[DFT (LDA)] ordered ZnS₀.₅Se₀.₅ (P3m1): lowest optical phonon at the zone centre (negative if imaginary) = 59.48 cm⁻¹, mean electronic relative permittivity = 6.655, long-wavelength refractive index (mean over directions) = 2.580
[PW91] Zr3Al3C5 (P63/mmc), +3% uniaxial strain along [0001]: density of states within about 0.4 eV of the Fermi level = 0.095 states/eV per atom
[PW91] Sn₂PbBaO₆ (P4/mmm): mean electron mass = 0.21 m_e
[DFT-PBEsol] VAuOSe (Pmm2), using the AgVOSe cell parameters: net moment = 0.35 μB/atom
[DFT-PBEsol] PbC₂SiO₈ (P3m1): calculated band gap = 0.00 eV
[DFT (LDA)] TiZrPbSrO₆ (Pmm2), [001] axis strained uniaxially by -3%: calculated band gap = 2.36 eV
[MACE-MPA-0 (machine-learned potential)] AlTa₆SiC₄ (P-6m2): lowest optical phonon at the zone centre (negative if imaginary) = 52.49 cm⁻¹
[DFT-PBE] RuAsP (Pmn2₁), [001] axis strained uniaxially by -2.25%: lattice constant a = 2.955 Å, lattice constant b = 5.365 Å, lattice constant c = 5.947 Å, density = 7.292 g/cm³, mean distance to the nearest neighbour = 2.337 Å, shortest distance from Ru to its first shell of neighbours = 2.316 Å; vs measured: unstrained RuAsP (loellingite, Pnnm): density 7.41 g/cm³ (298 K)